DFT results

crystal & system & theory & remark & nonlocal correlation contribution to the adsorption energy (dispersion) [eV] \\
\hline
EtSH adsorbed on fluorinated rutile GeO2(110), with 5.6 terminal F and 5.6 bridging F per nm² & non-dissociative adsorption, θ = 0.93 nm⁻² & r2SCAN+rVV10 & the gap nearly closes, so it's sensitive to the cell and method & -0.26 \\